[PBEsol] Ge₃C [R3̄m], on the lattice of Si3C (remark: without LO-TO splitting): highest zone-center phonon frequency = 718 cm-1
[PBEsol] BaCu₂GaGe [I4̄m2]: formation energy = -0.23 eV/atom
[optPBE-vdW] Na₂HgSiS₄ [I4̄2m]: volume = 25.0 Å³/atom
[PBEsol] K₂CdCl₄ [C2/m]: static dielectric constant = 7.8
[vdW-DF2] Sr2RhAl [R3m]: density of states within about 0.2 eV of the Fermi level = 0.699 states/eV per atom, mean Fermi velocity = 3.639 10⁵ m/s
[PBEsol] Rh₃In [Pm3̄m], on the lattice of Pt3In: phonon-limited resistivity at 300 K = 38.2 μΩ cm
[HSE06] AuAgSn [Imm2] (remark: doubtful: it relaxed to a cell whose proportions differ from the given one's by over 8%): density of states within about 0.4 eV of the Fermi level = 0.277 states/eV per atom, highest zone-centre vibration of the computed cell = 160.2 cm⁻¹
[r2SCAN] AgCuSb [F4̄3m], -4.5% biaxial strain in the (001) plane, other dimensions held (remark: without LO-TO splitting): highest zone-center phonon frequency = 218 cm-1